DFT results

elementary step Si2H6* + F* ⟶ SiH3SiH2* + HF* on F-precovered Mo(110) at 7.1 F per nm², simulation cell of 1.12 nm² in the surface plane / harmonic transition-state theory on RPBE//rev-vdW-DF2 (remark: the layer rearranges into a higher form than its reference, and a lower one may exist; an adsorbed state may be short-lived; an adsorbate has partly split; the barrier may be far too high, as the path may not begin at the reactant's lowest pose) / log10 of the reverse rate constant in s⁻¹ at 300 °C, per site at unit coverages 0.5
splitting of surface-bound H2O2 into 2 surface-bound OH fragments on rhodium(111) with a pre-existing chlorine coverage of 6.0 atoms per nm², simulation cell of 1.01 nm² in the surface plane / harmonic transition-state theory on r2SCAN+rVV10//rev-vdW-DF2 (remark: the same calculation in rev-vdW-DF2 missed its lab check on clean surfaces' barriers; the saddle has no imaginary mode on a rigid slab; the saddle is mainly another motion than the bond's breaking; the slab's lower magnetic state isn't used) / log10 of the reverse rate constant in s⁻¹ at 300 °C, per site at unit coverages -8.3
Ir(111): BH2OC(CF3)(CHC(CF3)(O))* -> BHOC(CF3)(CHC(CF3)(O))* + H* / harmonic transition-state theory on rev-vdW-DF2 (remark: this method missed its lab check on barriers; the path may not begin at the reactant's pose; no saddle was found on the path) / log10 of the reverse rate constant in s⁻¹ at 300 °C, per site at unit coverages 10.9